First-principles data

With r2SCAN, we obtain for the (10-14) surface plane of BaCu2Si [#166] (terminated by Cu over BaSi) a surface energy σ of 0.9 J/m^2. With r2SCAN, we obtain for the (001) surface plane of La2Zn2O5 [#62] (terminated by 2 O over 2 O, O and Zn) a surface energy σ of 1.0 J/m^2. Calculations on the (11-20) surface plane of Bi3ScO6 [#148] (terminated by Bi over O) with r2SCAN yield a surface energy σ of 0.3 J/m^2. Calculations on the (010) surface plane of La3C3Cl2 [#14] (terminated by C over Cl) with r2SCAN yield a surface energy σ of 0.9 J/m^2. Calculations on the (101) surface plane of CaZnSbF [#129] (terminated by Sb over ZnF) with r2SCAN yield a surface energy σ of 0.5 J/m^2. With r2SCAN, we obtain for the (001) surface plane of Cr4AlB6 MAB phase (terminated by half a layer of Cr over AlB6) a surface energy σ of 3.1 J/m^2. With r²SCAN+rVV10, we obtain for the (10-2) surface of NH4AsO2 [P21/c] (ending in H over N) a surface energy σ of 0.3 J/m^2. Calculations on the (11-2) surface of KCrV2O7 [P2/c] (ending in half a plane of O over half a plane of O and O) with r²SCAN+U yield a surface energy σ of 0.8 J/m^2. Calculations on the (100) surface plane of TiIr [#221] (terminated by half a layer of Ir over Ti) with r2SCAN yield a surface energy σ of 2.2 J/m^2. With r2SCAN, we obtain for the (221) surface of Cr2IrB2 [Pnnm] (ending in Cr2B2 over Ir) a surface energy σ of 2.5 J/m^2. Calculations on the (100) surface plane of L21 ScPd2Al (terminated by half a layer of Pd over ScAl) with r2SCAN yield a surface energy σ of 1.8 J/m^2. Calculations on the (001) surface plane of gamma-TeO2 [#19] (terminated by O over Te) with r2SCAN yield a surface energy σ of 0.5 J/m^2. With r²SCAN+rVV10, we obtain for the (101) surface plane of Pb(AsF6)F [#2] (terminated by F over Pb and F) a surface energy σ of 0.4 J/m^2. With r2SCAN, we obtain for the (10-10) surface plane of LiMg4Os2H13 [#194] (terminated by half a layer of Mg4H6 over 4 H) a surface energy σ of 0.5 J/m^2. With r2SCAN, we obtain for the (11-1) surface plane of M-type LuTaO4 (terminated by O over Lu) a surface energy σ of 1.4 J/m^2. With r2SCAN, we obtain for the (100) surface plane of perovskite BiInO3 [#33] (terminated by O over O and Bi) a surface energy σ of 0.9 J/m^2.